Simulation summary

[r²SCAN] Sr₃Ag₂Al₇ (No. 166): states at the Fermi level = 0.40 per eV per atom
[r²SCAN] BaAu₁₀In₂ (No. 69): states at the Fermi level = 0.25 per eV per atom
[r²SCAN] Ti₄Pt₂Ga₅ (No. 10): states at the Fermi level = 0.33 per eV per atom
[r²SCAN] CuZnGaF₆ (No. 163): states at the Fermi level = 0.048 per eV per atom
[r2SCAN+rVV10] Cu₂NbSe₄ (No. 111): states at the Fermi level = 0.59 per eV per atom
[r²SCAN] CaCo₄As₁₂ (No. 204): states at the Fermi level = 0.34 per eV per atom
[r²SCAN] La₅Ir₂In₂ (No. 64): states at the Fermi level = 0.74 per eV per atom
[r²SCAN] Ca₂Co₅Ge₄ (No. 69): states at the Fermi level = 0.33 per eV per atom
[r²SCAN] Ni12Ga3Ge (P4/mmm): states at the Fermi level = 0.57 per eV per atom
[r²SCAN] HfZrCo₂ (No. 225): states at the Fermi level = 0.46 per eV per atom
[r²SCAN] Hf4Co2Al5 (P2/m): states at the Fermi level = 0.36 per eV per atom
[r²SCAN] Zr₂TiIr₉ (No. 123): states at the Fermi level = 0.68 per eV per atom